Calculated properties

Compound  Space group  System  Theory  Result  measured
GeSi2C3  P3m1  on the lattice of PbSi2C3  DFT-PBE  VRH shear modulus G 129.5 GPa; E_Hill 262.1 GPa; elastic stiffness c11 286.3 GPa; elastic stiffness c12 10.97 GPa; elastic stiffness c13 -10.92 GPa  -
ScLuSi₂O₇  C2, No. 5  -  DFT (r2SCAN)  a-axis length 6.654 angstrom; unit-cell edge length b 8.662 angstrom; cell length c 4.698 angstrom; mass per unit volume 4.866 g cm⁻³; average nearest-neighbor distance ⟨d_NN⟩ 1.723 angstrom; ∠(a, c) of the conventional cell 102.0 °  -
Ba₂TiVS₆ (barium titanium vanadium sulfide)  P3̄m1, No. 164  +2% (0001) biaxial strain, out-of-plane dimension fixed  DFT (r2SCAN)  net magnetization 0.06 Bohr magnetons per atom  -
CsAlH₄ (cesium aluminum hydride)  Pnma, No. 62  -  hybrid DFT (HSE06)  calculated band gap 6.19 eV  -
ScInO₃ (scandium indium oxide)  R3c, No. 161  -  MACE-MPA-0 (machine-learned potential)  elastic stiffness c44 70.88 GPa  -
ZrNbB₄ (zirconium niobium boride)  P6/mmm, No. 191  -  WC  V/N 9.6 Å3/atom  -
RbNiCl₃ (rubidium nickel chloride)  P6₃/mmc, No. 194  +2% [0001] uniaxial strain  PBE0  net magnetization 0.40 Bohr magnetons per atom  -
AlTaO4  Cmc21  -3% uniaxial strain along [001]  DFT-PBE  a-axis length 3.658 angstrom; unit-cell edge length b 16.20 angstrom; cell length c 4.875 angstrom; mass per unit volume 6.254 g cm⁻³; average nearest-neighbor distance ⟨d_NN⟩ 1.846 angstrom; minimum distance from O to its nearest neighbors 1.809 angstrom  unstrained AlTaO4 (alumotantite, Pbcn): density 7.47 g/cm³